DFT results

crystal & symmetry & system & method & remark & result \\
\hline
TiCr₃ & Immm, #71 & - & LDA & - & density of states within about 0.2 eV of the Fermi energy 0.837 states/eV per atom; mean carrier speed at the Fermi energy 3.508 10⁵ m/s \\
Ta₃Mo₅ & P4mm, #99 & - & GGA-PBEsol & - & density of states within about 0.2 eV of the Fermi energy 0.536 states/eV per atom; arithmetic mean of the Voigt and Reuss shear moduli 109.5 GPa; E_Hill 287.3 GPa; elastic stiffness c11 449.4 GPa; elastic stiffness c12 165.4 GPa; elastic stiffness c13 161.4 GPa \\
Mn₃HgS₂Te₂ & P3m1, #156 & - & optB88-vdW & not the ground state & density of states within about 0.2 eV of the Fermi energy 0.475 states/eV per atom; spin polarization P close to the Fermi level -74.58 %; maximum site-projected spin moment 4.353 Bohr magnetons \\
Pd3In & Pm-3m & +1.6% uniaxial strain along [110] & WC & - & density of states within about 0.2 eV of the Fermi energy 0.801 states/eV per atom; mean carrier speed at the Fermi energy 3.574 10⁵ m/s; E_strain 1.192 meV/atom; uniaxial stress σ (positive in tension) 1.556 GPa \\
BaSrCa₂Li & P4/mmm, #123 & on the lattice of BaSrCa2Cu & r²SCAN & - & density of states within about 0.2 eV of the Fermi energy 1.237 states/eV per atom; direction-averaged ωp 2.282 eV; intraband plasma frequency ωp (E ∥ ab) 2.222 eV; bare c-axis plasma frequency ωp,c 2.400 eV; orientationally averaged ρλ figure of merit 24.23 10⁻¹⁶ Ω m²; basal-plane ρλ 26.33 10⁻¹⁶ Ω m² \\
Ti4AuInC2 & P-6m2 & - & LDA (VWN) & doubtful: the average over energy may be far from the value at the Fermi level itself, and can even change the other way & density of states within about 0.2 eV of the Fermi energy 0.707 states/eV per atom \\
LaRhNi & Imma & - & r²SCAN & - & density of states within about 0.2 eV of the Fermi energy 0.637 states/eV per atom; direction-averaged ωp 3.449 eV; orientationally averaged ρλ figure of merit 14.71 10⁻¹⁶ Ω m² \\
ZrNi₅ & Cmmm, #65 & -0.8% uniaxial strain along [010] & r²SCAN & - & density of states within about 0.2 eV of the Fermi energy 0.970 states/eV per atom; E_strain 0.207 meV/atom; uniaxial stress σ (positive in tension) -0.980 GPa \\
CaIr₂C₂ & Fddd, #70 & - & LDA & - & density of states within about 0.2 eV of the Fermi energy 0.424 states/eV per atom \\
TiTa₂W₃ & P4/mmm, #123 & - & optB88-vdW & - & density of states within about 0.2 eV of the Fermi energy 1.069 states/eV per atom \\
NbAuAl & P6₃/mmc, #194 & - & MS2 & - & density of states within about 0.2 eV of the Fermi energy 0.653 states/eV per atom \\
Zn4SeTe3 & R-3m & - & r²SCAN & - & density of states within about 0.2 eV of the Fermi energy 0.385 states/eV per atom \\
Ca₂HfZrSbP₃ & Pm, #6 & at 2 GPa & SCAN+rVV10 & - & density of states within about 0.2 eV of the Fermi energy 0.156 states/eV per atom \\
Sc₂AlSi₂ & Immm, #71 & - & r²SCAN+SOC & - & density of states within about 0.2 eV of the Fermi energy 0.471 states/eV per atom \\
Pb₃Ge₅ & Amm2, #38 & +2.25% biaxial strain in the (010) plane, other dimensions held & SCAN & - & density of states within about 0.2 eV of the Fermi energy 0.218 states/eV per atom \\
TaNi & P4/mmm, #123 & - & HISS & - & density of states within about 0.2 eV of the Fermi energy 0.667 states/eV per atom; mean carrier speed at the Fermi energy 5.887 10⁵ m/s \\